K2ZrTaC6 (Fm-3m) was studied in MACE-MPA-0 (machine-learned potential) (remark: without LO-TO splitting), where its highest zone-center phonon frequency equals 670 cm⁻¹.

Within HISS, tin(IV) fluoride (C2/c) (4 GPa) is found to have a calculated band gap of 6.78 eV.